DFT results

When the Sn2PbS3(11-20) surface (P-3m1) (8.2 Å thick layer) is calculated with LDA, the E_vac − E_CBM is 3.88 eV. We ran r²SCAN-L on S-site Br in O3-lithium titanium disulfide (dopant: Br, 5.56%) and found that its average DOS within approximately ±0.4 eV of the Fermi level is 0.513 states/eV per atom. We ran r²SCAN on the Al5NiRh2Ru2(110) surface (P4mm) (8.4 Å thick layer) and found that its average DOS within approximately ±0.2 eV of the Fermi level is 0.444 states/eV per atom. We ran HSE06 on the neutral Pt vacancy in PtRu2Ta (P4/mmm) (32 atoms/cell) and found that its average DOS within approximately ±0.4 eV of the Fermi level is 0.548 states/eV per atom.